Computed values

At the PBEsol level, MoZn₂O₄ (C2/c) shows a cell volume per atom of 13.0 Å³ per atom.
According to PBEsol, BaSrZrTiO6 (F-43m) (+3% uniaxial strain along [001]) has a me* of 0.60 m_0.
According to MACE-MPA-0 (machine-learned potential), GaZn₃Pd₂Sc₃ (P6̄) (remark: without LO-TO splitting) has an ω_max(Γ) of 203 cm^-1.
According to evGW@r2SCAN, cyanogen (Pbca) has a computed band gap of 9.94 eV.
According to r2SCAN, AlTlCs₂Cl₆ (P4/mmm) has a crystallographic density Dx of 3.624 g/cm^3, a mean NN distance of 2.763 Å, an a of 5.557 Å, a lattice parameter c of 10.53 Å and a mean Al-site bond distance (CN = 6) of 2.559 Å.
At the LDA level, delafossite AgInO2 (R-3m) shows a computed band gap of 0.32 eV. Experiment gives AgInO2 (R-3m) a band gap of 1.9 eV (α, delafossite).
At the PBEsol level, GaWF₆ (F4̄3m) shows a cell volume per atom of 17.4 Å³ per atom.
At the SOGGA level, Sc3RuGa2Zn3 (P-62m) shows an E_f of -0.42 eV per atom.
According to r2SCAN, Mn3NiAl4 (Pmmm) has an electronic density of states near the Fermi level (within about 0.4 eV) of 0.438 states/eV per atom, a near-EF spin polarization of -22.29 % and a maximum site-projected spin moment of 3.240 μB.
According to PBEsol, hexagonal lanthanum oxide ((112̄0)-plane biaxial strain: -1%) has a strain-induced change in total energy of 1.684 meV/atom and an average in-plane normal stress (+ tensile, − compressive) of -1.560 GPa.
At the r2SCAN level, Cd₄AgCu₃Hf₄Mg₄ (P4̄3m) (remark: doubtful) shows an electronic density of states near the Fermi level (within about 0.4 eV) of 0.371 states/eV per atom.
According to PET-OMat-S (machine-learned potential), Ag2HgSnSTe3 (Cm) (+0.8% biaxial strain in the (010) plane) has a cell volume per atom of 32.6 Å³ per atom.
At the r2SCAN level, Mo₂Ti₂N₃ (I4/mmm) shows a crystallographic density Dx of 7.289 g/cm^3, a mean NN distance of 2.094 Å, an a of 4.236 Å, a lattice parameter c of 8.369 Å and a mean Mo-site bond distance (CN = 4) of 2.105 Å.
According to PET-OMat-S (machine-learned potential), Zn₄Hg₆Se₂TeS₇ (Pm) has an E_f of -0.33 eV per atom.
According to PBEsol, GaAlLi₂K₄P₄ (I222) (pressurized to 2 GPa) has a cell volume per atom of 21.3 Å³ per atom.
According to r2SCAN-L, sodium hexafluorohafnate (Immm) has a cell volume per atom of 12.1 Å³ per atom.
At the rVV10 level, C8H6ClN (P-1) shows a cell volume per atom of 11.0 Å³ per atom.
At the r2SCAN level, LiNa2AgO2 (I4/mmm) shows an E_f of -1.24 eV per atom.
At the PBEsol level, AuPtSe₂ (P2/m) shows an electronic density of states near the Fermi level (within about 0.2 eV) of 0.267 states/eV per atom.
According to BEEF-vdW, NiRh₅ (Cmmm) has a cell volume per atom of 13.8 Å³ per atom.
According to HSE06, P₃Cl₁₄Br (I4/m) (under uniaxial strain of -2% in the [110] direction) has a me* of 0.66 m_0.
According to PET-OMat-S (machine-learned potential), AsAl₃N₂P₂ (P3m1) has a lowest Γ-point phonon frequency excluding acoustic modes (imaginary reported as negative) of 42.33 cm^-1.
According to PBEsol, ZnRu₄Nb₃ (R3̄m) has a compression modulus of 250 GPa.
At the r2SCAN+SOC level, KCdCrBr6 (P312) shows a magnetization M of 0.33 Bohr magnetons per atom.